DFT results

Calculations on Fe1 Mn2 O6 Sb1 in R3 with the RPA on the spins' coupling (on r²SCAN+U's orbitals) yield a RPA ferromagnetic stabilization energy of -88 meV per magnetic atom.
Calculations on O9 Sr1 V4 in P4/n with the RPA on the spins' coupling (on r²SCAN+U's orbitals) yield a RPA ferromagnetic stabilization energy of -8 meV per magnetic atom.
With the RPA on the spins' coupling (on r²SCAN+U's orbitals), we obtain for Cu2 Mg1 O8 P2 in P1 a RPA ferromagnetic stabilization energy of -2 meV per magnetic atom.
With the RPA on the spins' coupling (on r²SCAN+U's orbitals), we obtain for O4 Ti1 V2 in Fd-3m a RPA ferromagnetic stabilization energy of -205 meV per magnetic atom.